Calculated properties

(100)-oriented orthorhombic Ir$_2$Si surface [Pnma], 7.9-Å-thick slab | r2SCAN | theoretical band gap: 0.0 eV